Calculated properties

At the HSE level, Cs2KYCl6 [P21/c] shows a calculated band gap of 6.75 eV.
According to HSE, Sr$_{3}$PbBr$_{6}$Cl$_{2}$ [C2/m] has a calculated band gap of 4.69 eV.